Within HSE06, a (110)-oriented surface of AlN (aluminium nitride) (P42/mnm, tetragonal) (film thickness 5.6 Å) is found to have a surface energy γ of 2.54 J/m². Within HSEsol, MgSc5Ni6 (Immm) is found to have a density of states within about 0.4 eV of the Fermi energy of 0.494 states/eV per atom. A neutral missing Ir atom (5-fold site) in Sn4PtIr3La2 (P-4m2, tetragonal) (30-atom supercell) was studied in PBEsol, where its density of states within about 0.4 eV of the Fermi energy equals 0.658 states/eV per atom. Within LDA, a Ga2Ba3Si4(110) slab (C2/m, monoclinic) (film thickness 7.9 Å) is found to have a density of states within about 0.2 eV of the Fermi energy of 0.456 states/eV per atom. Within HSE06, a PtCo2(110) slab (I4/mmm, tetragonal) (film thickness 9.3 Å) is found to have a work function of 4.49 eV. A neutral O vacancy in Ir2HgO6 (P-31m) (27-atom cell) was studied in PBEsol, where its density of states within about 0.4 eV of the Fermi energy equals 0.709 states/eV per atom, its spin polarization around the Fermi energy equals -0.11 % and its maximum spin magnetic moment on a single atom equals 0.019 Bohr magnetons. Within TM, Pd8Sn (I4/mmm) (remark: doubtful: it includes the strain energy of another functional's geometry) is found to have a formation energy from the elements of -0.28 eV atom⁻¹. a CuCo2Zr3(110) slab (P4/mmm, tetragonal) (film thickness 4.5 Å) was studied in PBEsol, where its density of states within about 0.2 eV of the Fermi energy equals 1.019 states/eV per atom. RhAg2Ir4 (Cmcm, orthorhombic) was studied in HSE06 (remark: doubtful: it includes the strain energy of another functional's geometry), where its formation energy referenced to the I4/mmm phases of Ir4Rh3 and Ir4Ag3 equals 144.2 meV atom⁻¹. Within rVV10, Sn3GeS4Se4 (P222) is found to have a formation energy from the elements of -0.27 eV atom⁻¹. Within r²SCAN, a Pt dopant on a W site in SrWO4 (strontium tungsten oxide) (C2/c, monoclinic) (substitution level 1/4) is found to have a calculated largest spacing between adjacent energy levels near the Fermi level of 1.169 eV and a calculated highest occupied to lowest unoccupied eigenvalue gap of 0.464 eV. Within r2SCAN+rVV10, a 2D sheet of tungstenite (tungsten(IV) sulfide) (P63/mmc, hexagonal) (2-layer slab) (remark: doubtful) is found to have an electron effective mass m* of 0.30 m₀. A neutral O self-interstitial in Ga4ZnMgO8 (C2/m, monoclinic) (28 atoms per supercell, pure elements as reference) was studied in HSE06 (remark: doubtful: it includes the strain energy of another functional's geometry), where its E_f equals 2.72 eV. an AlSc3N4(010) slab (Pmmn, orthorhombic) (film thickness 11.1 Å) was studied in r²SCAN, where its VBM depth below vacuum equals 3.87 eV. A slab model of the (001) surface of PaCl4 (protactinium(IV) chloride) (with a thickness of about 8 Å) was studied in HISS, where its maximum spin magnetic moment on a single atom equals 0.914 Bohr magnetons. Within SevenNet-0 (machine-learned potential), a neutral Al-on-Pt antisite defect in Al4Pt4Sr3 (I-42m, tetragonal) (33 atoms per supercell, pure elements as reference) is found to have an E_f of 1.70 eV. Within r²SCAN, a W dopant on a U site in UCaLiF8 (I-4, tetragonal) (substitution level 1/4) is found to have a net magnetic moment of the simulation cell (spin only) of 4 Bohr magnetons and a maximum spin magnetic moment on a single atom of 1.053 Bohr magnetons. Within HISS+SOC, a Ga3B2NP4(11-20) slab (R3m, rhombohedral) (film thickness 3.4 Å) is found to have a VBM depth below vacuum of 6.47 eV. ZnHgSe2 (Pna21, orthorhombic) was studied in Stillinger-Weber (force field) (remark: without LO-TO splitting), where its ω_max(Γ) equals 316 cm-1. Within r²SCAN, the (001) surface of AgCu3In (P-1) (12.1 Å film) (remark: doubtful: it includes the strain energy of another functional's geometry) is found to have a surface energy γ of 1.01 J/m². Within r²SCAN, a WV2(10-10) slab (P63/mmc, hexagonal) (film thickness 4.2 Å) is found to have a surface energy γ of 3.25 J/m². an AlGa2Ta(100) slab (I4/mmm, tetragonal) (film thickness 11.4 Å) was studied in optB88-vdW, where its density of states within about 0.2 eV of the Fermi energy equals 0.409 states/eV per atom. A neutral Ga vacancy in Sr6RhGa2 (P31m) (27-atom cell) was studied in PBEsol, where its density of states within about 0.4 eV of the Fermi energy equals 0.780 states/eV per atom. InAg2Mg8 (Imm2, orthorhombic) was studied in PBEsol, where its density of states within about 0.4 eV of the Fermi energy equals 0.331 states/eV per atom.